First-principles data

## Sm2BiO2 in I4/mmm
DFT-r2SCAN results
pressure coefficient of the highest-frequency mode: 6.5 cm-1/GPa
−d ln ω_max/d ln V: 0.90
minimum mode Grüneisen parameter γ_min (ω ≥ 50 cm-1): 0.6
bulk modulus B: 71 GPa

## AuInCr4S8 in F-43m, at 300 K
DFT-r2SCAN results
cubic-to-harmonic force ratio in percent at classical thermal displacements: 16
percentage share of four-phonon interactions in the scattering of heat-conducting phonons: 12
percentage contribution of tunneling to thermal conductivity: 6

## zinc aluminum sulfide ZnAl2S4 in I-42m
DFT-r2SCAN results
static relative permittivity: 7

## calcium zinc oxide CaZnO2 in P3_121
DFT-r2SCAN results
band center of the strongest IR absorption: 340 cm⁻¹
IIR of the strongest band: 670 km/mol
total intensity of the IR-active modes: 2259 km/mol
highest infrared-active longitudinal optical mode frequency: 631 cm⁻¹

## ZnSb2F8 in C2/m
r2SCAN+rVV10 and r2SCAN results
band center of the strongest IR absorption: 331 cm⁻¹
IIR of the strongest band: 820 km/mol
total intensity of the IR-active modes: 3955 km/mol
highest infrared-active longitudinal optical mode frequency: 596 cm⁻¹

## Ba-Ga-Sn compound BaGaSn in P6_3/mmc, XPS Sn 3d signal, reference: white tin, in space group 141
DFT-r2SCAN results
core-level binding energy referenced to the Fermi level: 484.71 eV
core-level ΔEb: -0.19 eV
core-level shift in the initial-state approximation: -0.32 eV
final-state contribution to the core-level shift: 0.13 eV

## monoclinic SrAl2O4, at a temperature of 600 K
DFT-r2SCAN results
50% quantile of the κL-weighted phonon frequency distribution: 57 cm⁻¹
90% quantile of the κL-weighted phonon frequency distribution: 424 cm⁻¹

## magnesium tin silicide Mg6Sn2Si in Immm, at a temperature of 600 K
DFT-r2SCAN results
lattice thermal conductivity: 2.4 W/(m·K)
isotopically pure κph: 2.4 W/(m·K)
κ_lat (grain size 100 nm): 1.8 W/(m·K)
phonon thermal diffusivity: 1.4 mm²/s
constant-volume volumetric heat capacity ρc_v: 1.68 MJ/(m³ K)
heat-capacity-weighted anharmonic linewidth-to-frequency ratio in percent: 3.3

## Zr2CSb in P6_3/mmc
PBEsol+SOC results
electrical resistivity at 300 K: 23 μΩ·cm

## La2Sn2O7 pyrochlore
DFT-r2SCAN results
remark: without LO-TO splitting
top zone-centre optical mode: 686 cm⁻¹

## LaZr2F11 in Ibam
DFT-r2SCAN results
root-mean-square displacement of lanthanum atoms along a at 298 K: 0.073 Å
b-axis RMS displacement of La at 298 K: 0.072 Å
square root of the c-axis mean-square displacement (MSD) of La at 298 K: 0.070 Å
root-mean-square displacement of zirconium atoms along a at 298 K: 0.058 Å
b-axis RMS displacement of Zr at 298 K: 0.063 Å
square root of the c-axis mean-square displacement (MSD) of Zr at 298 K: 0.086 Å

## gallium arsenide GaAs in P4_2/mnm, CB electrons
HSE06+SOC results
S (900 K, doping 1e+18 cm⁻³): -535 uV/K
S (900 K, doping 1e+19 cm⁻³): -340 uV/K
S (900 K, doping 1e+20 cm⁻³): -173 uV/K

## tetragonal chalcocite (Cu2S)
DFT-r2SCAN results
energy above the convex hull: 25 meV per atom
cohesive energy Ec: 3.78 eV/atom
volumetric mass density: 6.05 g/cm³
expt.: density 5.93 g/cm³ (tetragonal, quenched high-pressure form, specific gravity); Cu2S (phase not stated): cohesive energy 3.55 eV per atom (heats of formation)

## zirconium nickel germanide Zr3Ni4Ge4 in Immm, holes in the valence band
r2SCAN+SOC results
remark: The undoped crystal's own electrons and holes change the coefficient by 10 μV/K or more up to 10²⁰ per cm³ at 300 K, up to 10²¹ at 600 K and up to 10²¹ at 900 K, and the second set's often at heavier doping and lower temperature too. Those values hang on the overlap, and on giving electrons and holes the same relaxation time. HSE06 gives these bands no gap
maximum PF/τ at 300 K: 3.6 ×10¹⁰ W/(m K² s)
maximum PF/τ at 600 K: 5.5 ×10¹⁰ W/(m K² s)
maximum PF/τ at 900 K: 3.4 ×10¹⁰ W/(m K² s)

## CdThMo3O12 in P63/m
DFT-r2SCAN results
vib. free energy (50 K): 68 meV per atom
vib. free energy (100 K): 65 meV per atom
vib. free energy (200 K): 53 meV per atom
vib. free energy (298 K): 33 meV per atom
vib. free energy (600 K): -65 meV per atom
vib. free energy (1000 K): -248 meV per atom

## CaAsO3 in P-1, holes in the valence band
r2SCAN+SOC results
S (300 K, doping 1e+18 cm⁻³): 705 uV/K
S (300 K, doping 1e+19 cm⁻³): 506 uV/K
S (300 K, doping 1e+20 cm⁻³): 308 uV/K
S (300 K, doping 1e+21 cm⁻³): 113 uV/K

## lead zirconium fluoride Pb3ZrF10 in Cmcm
DFT-r2SCAN results
formation energy per atom: -3.1 eV/atom

## MnTiO3-II
r2SCAN+U results
root-mean-square displacement of Mn along one axis at 298 K: 0.078 Å
root-mean-square displacement of Ti along one axis at 298 K: 0.062 Å
root-mean-square displacement of O along one axis at 298 K: 0.076 Å

## Fe2In2O7 in Fd-3m
r2SCAN+U results
Fe-projected mean phonon frequency: 283 cm⁻¹
In-projected mean phonon frequency: 135 cm⁻¹
O-projected mean phonon frequency: 368 cm⁻¹

## AgZnMn4Se8 in F-43m, at 300 K
DFT-r2SCAN results
heat-carrier mean free path (median): 48 nm
median vg of heat-carrying phonons: 1.9 km s⁻¹
median τ of heat-carrying phonons: 21 ps

## SrCaZnSb2 in Cmc21, at 600 K
r2SCAN+rVV10 results
lattice thermal conductivity along the a axis within a single 100 nm grain: 1.1 W/(m·K)
lattice thermal conductivity along the b axis within a single 100 nm grain: 0.79 W/(m·K)
single-grain lattice thermal conductivity κl (c axis, 100 nm grain): 0.61 W/(m·K)

## Y2Si3O3N4 in P-421m
DFT-r2SCAN results
remark: signs depend on the cell's orientation
41 component of the linear electro-optic tensor r: 0.84 pm/V
63 component of the linear electro-optic tensor r: 0.81 pm/V

## bismuth indium oxide BiInO4 in P2/c
DFT-r2SCAN results
V/N: 13 Å3/atom

## La2Si3O9 in P6_3/m
DFT-HSE06 results
high-frequency dielectric constant ε∞: 2.86
n: 1.69
birefringence: 0.012
sub-bandgap reflectance: 0.066
αe: 18.5 Å³ per formula unit